Computed values

4H-SiC (space group P63mc), interstitial F, 4H polytype, charge +1, no free-carrier scattering, averaged over directions by r2SCAN + T-matrix and Boltzmann transport (remark: this method missed its lab check on dopants that give free carriers; the defect's scattering is probably a little low; rough, as an atom is too loosely held to be harmonic) => 300 K lattice thermal conductivity at a defect density of 1E17 cm-3 428 W/mK, kL (300 K, defect conc. 1e18 cm⁻³) 423 W/mK, phonon thermal conductivity at room temperature and a defect density of 1 × 10¹⁹ cm⁻³ 382 W/mK, lattice contribution to the thermal conductivity at room temperature with 1 × 10²⁰ defects per cm³ 247 W/mK, kL (300 K, defect conc. 1e21 cm⁻³) 105 W/mK
amorphous InGaZnO_x (In/Ga/Zn molar ratio 3/2/1), O atom (bonded to 2 In and 1 Ga at 1.82 to 2.10 Å), melt-quench model no. 8, without defects by r2SCAN with semicore states (remark: such values missed their lab check; a learned potential made the glass) => C_Q(¹⁷O) 4.15 MHz
oxidative addition reaction CuCl + GeH4 → CuH(GeH3)Cl in the gas phase by ωB97X-D3(BJ) (remark: a species has a lower, rearranged form; a species is a high-lying triplet, not what would really form) => q_Hirshfeld(Cu) in the product 0.38 e
MoSi2 (space group I4/mmm), interstitial Cl, under 1 bar of Cl2, if no compound forms by RPBE on rescaled r2SCAN geometries (remark: not checked against measurements) => common logarithm of the equilibrium Cl-to-host atom ratio in solid solution at 100 °C -113.4, common logarithm of the equilibrium Cl-to-host atom ratio in solid solution at 400 °C -65.0, common logarithm of the equilibrium Cl-to-host atom ratio in solid solution at 800 °C -42.4
Pb2ZrTiO6 (space group No. 160), iridium at the lead position, Wyckoff 3a site, 9-fold coordinated by O, mean neighbour distance 2.77 Å by DD-RSH-CAM (remark: a lower state may be missing; a further charge may be stable) => highest stable charge state 4 e, lowest value of q among the stable charge states -1 e
OH on Si-precovered (14.8 nm⁻²), Si-terminated Mo3Si(110), supercell area of 1.35 nm² by rev-vdW-DF2 (remark: the layer has a lower arrangement that the search missed) => q_ads (Bader) -0.80 e, adsorbate-induced work function change -0.22 eV, ω_max of the adsorbate (harmonic) 3705 cm⁻¹
gas-phase reaction of Ir(hfac)(CO)2 with HI giving IrI(CO)2 and hexafluoroacetylacetone (enol form), Hhfac: hexafluoroacetylacetone (enol), hfac: hexafluoroacetylacetonate by transition-state theory with Eckart tunneling on ωB97M-V//ωB97X-D3(BJ) (remark: this method missed its lab check on rates; a far lower saddle may exist) => log10 k at 100 °C (high-pressure limit, k in cm³ molecule⁻¹ s⁻¹) -18.9, log10 k at 200 °C (high-pressure limit, k in cm³ molecule⁻¹ s⁻¹) -17.9, log10 k at 300 °C (high-pressure limit, k in cm³ molecule⁻¹ s⁻¹) -17.2, log10 k at 400 °C (high-pressure limit, k in cm³ molecule⁻¹ s⁻¹) -16.7
amorphous In-Zn-O with In:Zn = 1:5, In atom (bonded to 5 O; 3.86 Å from the defect) at an O vacancy with one H 2.7 Å away (charge -1; as H on metal; the missing O was bonded to 4 Zn; the metals nearest to the vacant site are Zn at 1.6 Å, Zn at 1.7 Å, Zn at 1.7 Å, Zn at 2.8 Å and Zn at 3.1 Å) by r2SCAN meta-GGA (remark: such values missed their lab check, which had only other elements; a learned potential made the glass; metals trap two of the electrons, and in HSE06 such forms are almost never as stable as charge +1) => ¹¹⁵In quadrupolar coupling constant C_Q 171 MHz, quadrupole asymmetry parameter η 0.83
a shorted capacitor of polar (Pca21) ZrO2 (001) between Co-ended CoSi2(001) electrodes, 8 cation planes thick, fluorite-type CoSi2 strained to fit the film, abrupt single-domain model, polarization counted from cubic fluorite by PBEsol in Quantum ESPRESSO on r2SCAN+rVV10 geometries (remark: not checked against measurements) => Ez in the film (+z along the out-of-plane polarization) 8.2 MV/cm
alpha-Al2O3, nitrogen–zinc defect pair (N_O–Zn_Al), charge -1, spin 1/2, about C1 symmetry, nucleus: Zn with 5 O at 1.94 to 2.19 Å and 1 N at 2.20 Å, part of the defect, 2.2 Å from the atom with the most spin by r2SCAN on HSE06 geometries => zinc-67 nuclear quadrupole coupling constant (NQCC) 14.7 MHz, spin density integrated over the atom's Voronoi cell 0.051 electrons
bare Mo(110) surface, band of the in-plane vibration of H bonded to three Mo (mixed with the up-and-down vibration of H bonded to three Mo; 2 modes per cell) at the reacting site after the step SiH4 → SiH3* + H*, 1.1 nm² surface cell by rev-vdW-DF2 (remark: such values missed their lab check in r2SCAN+rVV10; the product may have lower forms) => intensity-weighted average harmonic wavenumber 743 cm⁻¹
initially bare rutile TiO2(110), after replacing 0.9 O per nm² by S, reaction O(surface) + 1/2 S2(g) → S(surface) + 1/2 O2(g), 1.15 nm² supercell by HSE06//r2SCAN+rVV10 (remark: not checked against measurements; sensitive to the slab's thickness) => average ΔE of reaction over the coverage range from zero to the present coverage 2.37 eV